Computed values

crystal; symmetry; functional; density [g/cm³]; mean distance to the nearest neighbour [Å]; lattice constant a [Å]; lattice constant b [Å]; lattice constant c [Å]; β of the conventional cell [°]
RhSr₃C₃P₂N; Pm; HSE06; 3.672; 1.922; 9.236; 5.679; 9.247; 117.0